the Boltzmann equation for a metal (on r²SCAN's electron-phonon coupling, with PBEsol's spin-orbit correction) predicts that tetragonal Pd₅CuHg₃ (#107) (spin-orbit: if heavy) has a phonon-limited electrical resistivity at 300 K (r2SCAN, including any spin-orbit correction) of 3.90 μΩ·cm, a phonon-limited resistivity at 300 K along the most conductive direction (r2SCAN, with any spin-orbit correction) of 3.86 μΩ·cm, a r2SCAN electrical resistivity anisotropy ratio (max/min, including any SOC correction) of 1.02, an electron mean free path λ at 300 K (r2SCAN, with any SOC correction) of 36.8 nm, a Drude scattering time τ at 300 K of 38.6 fs and a 300 K resistivity of 8-nm-wide square nanowires from r2SCAN, corrected for spin-orbit interaction where applicable of 26.1 μΩ·cm.
phonons alone in r²SCAN, at 300 K predicts that orthorhombic MgAg₃ (#59) (spin-orbit: if heavy) has a phonon-limited electrical resistivity at 300 K (r2SCAN, including any spin-orbit correction) of 3.41 μΩ·cm and an electron mean free path λ at 300 K (r2SCAN, with any SOC correction) of 31.2 nm.
phonons alone in r²SCAN, at 300 K gives orthorhombic Cr₂SiB₂ (#65) (spin-orbit: if heavy) a phonon-limited electrical resistivity at 300 K (r2SCAN, including any spin-orbit correction) of 15.70 μΩ·cm and an electron mean free path λ at 300 K (r2SCAN, with any SOC correction) of 12.8 nm.
the Boltzmann equation for a metal (on r²SCAN's electron-phonon coupling, with PBEsol's spin-orbit correction) predicts that hexagonal BaPt₃Zn₂ (#191) (spin-orbit: if heavy) has a phonon-limited electrical resistivity at 300 K (r2SCAN, including any spin-orbit correction) of 12.50 μΩ·cm, a phonon contribution to the resistivity at T = 300 K along the best-conducting axis of 6.21 μΩ·cm, a ratio of the resistivity along the least conductive direction to that along the most conductive of 4.09, an electron mean free path λ at 300 K (r2SCAN, with any SOC correction) of 12.4 nm, a Drude momentum relaxation time of electrons at 300 K in r2SCAN, with any spin-orbit coupling correction included of 16.6 fs and a 300 K resistivity of 8-nm-wide square nanowires from r2SCAN, corrected for spin-orbit interaction where applicable of 10.7 μΩ·cm.
phonons alone in r²SCAN, at 300 K predicts that rhombohedral Mg₂AlB₄O (#166) (spin-orbit: if heavy) has a phonon-limited electrical resistivity at 300 K (r2SCAN, including any spin-orbit correction) of 5.17 μΩ·cm and an electron mean free path λ at 300 K (r2SCAN, with any SOC correction) of 75.5 nm.
phonons alone in r²SCAN, at 300 K predicts that BaAg4Cd (Cmmm) (spin-orbit: if heavy) has a phonon-limited electrical resistivity at 300 K (r2SCAN, including any spin-orbit correction) of 16.93 μΩ·cm and an electron mean free path λ at 300 K (r2SCAN, with any SOC correction) of 8.7 nm.
phonons alone in r²SCAN, at 300 K predicts that Zr2B2N (R-3m) (spin-orbit: if heavy) has a phonon-limited electrical resistivity at 300 K (r2SCAN, including any spin-orbit correction) of 12.56 μΩ·cm and an electron mean free path λ at 300 K (r2SCAN, with any SOC correction) of 10.1 nm.
phonons alone in r²SCAN, at 300 K gives CrB (Cmcm) (spin-orbit: if heavy) a phonon-limited electrical resistivity at 300 K (r2SCAN, including any spin-orbit correction) of 13.56 μΩ·cm and an electron mean free path λ at 300 K (r2SCAN, with any SOC correction) of 5.8 nm.
the Boltzmann equation for a metal (on r²SCAN's electron-phonon coupling, with PBEsol's spin-orbit correction) predicts that tetragonal AcCd₂Al₂ (#139) (spin-orbit: if heavy) has a phonon-limited electrical resistivity at 300 K (r2SCAN, including any spin-orbit correction) of 13.45 μΩ·cm, a phonon-limited resistivity at 300 K along the most conductive direction (r2SCAN, with any spin-orbit correction) of 12.44 μΩ·cm, a r2SCAN electrical resistivity anisotropy ratio (max/min, including any SOC correction) of 1.29, an electron mean free path λ at 300 K (r2SCAN, with any SOC correction) of 17.0 nm, a Drude scattering time τ at 300 K of 18.0 fs and a 300 K resistivity of 8-nm-wide square nanowires from r2SCAN, corrected for spin-orbit interaction where applicable of 41.6 μΩ·cm.
phonons alone in r²SCAN, at 300 K predicts that Sr2N (R-3m) (spin-orbit: if heavy) has a phonon-limited electrical resistivity at 300 K (r2SCAN, including any spin-orbit correction) of 8.45 μΩ·cm and an electron mean free path λ at 300 K (r2SCAN, with any SOC correction) of 44.7 nm.
phonons alone in r²SCAN, at 300 K predicts that Na4Pd2O (P4/nmm) (spin-orbit: if heavy) has a phonon-limited electrical resistivity at 300 K (r2SCAN, including any spin-orbit correction) of 9.24 μΩ·cm and an electron mean free path λ at 300 K (r2SCAN, with any SOC correction) of 27.3 nm.
the Boltzmann equation for a metal (on r²SCAN's electron-phonon coupling, with PBEsol's spin-orbit correction) gives TlPt3O6 (Cmmm) (spin-orbit: if heavy) a phonon-limited electrical resistivity at 300 K (r2SCAN, including any spin-orbit correction) of 223.29 μΩ·cm, a phonon-limited resistivity at 300 K along the most conductive direction (r2SCAN, with any spin-orbit correction) of 124.24 μΩ·cm, a r2SCAN electrical resistivity anisotropy ratio (max/min, including any SOC correction) of 4.36, an electron mean free path λ at 300 K (r2SCAN, with any SOC correction) of 1.6 nm, a Drude momentum relaxation time of electrons at 300 K in r2SCAN, with any spin-orbit coupling correction included of 4.8 fs and a 300 K resistivity of 8-nm-wide square nanowires from r2SCAN, corrected for spin-orbit interaction where applicable of 137.0 μΩ·cm.